Calculations on an O atom (bonded to 1 In, 1 Ga and 1 Zn; 3.56 Å from the defect) at an O vacancy holding two H (charge 0; as two H on metals; the missing O was bonded to 2 In, 1 Ga and 1 Zn; nearest metals In at 2.0 Å, Ga at 2.3 Å, In at 2.5 Å, Zn at 2.5 Å and Zn at 3.4 Å) in low-density a-InGaZnO4 (ρ = 4.75 g/cm³) with r2SCAN meta-GGA (remark: such values missed their lab check; a learned potential made the glass) yield a quadrupole coupling C_Q of ¹⁷O of 5.14 MHz and a field-gradient asymmetry η of 0.32.